First-principles data

compound; system; functional; d_NN(Zn–O) at q = +4 [Å]; Δr(Zn) from the lattice site, q = +4 [Å]; d_NN(Zn–O) at q = +2 [Å]; Δr(Zn) from the lattice site, q = +2 [Å]; d_NN(Zn–O) at q = 0 [Å]; Δr(Zn) from the lattice site, q = 0 [Å]
rhombohedral BaTiO3; substitutional Zn impurity at the Ba site (ZnBa); r²SCAN; 1.99; 1.11; 2.00; 0.88; 2.04; 1.12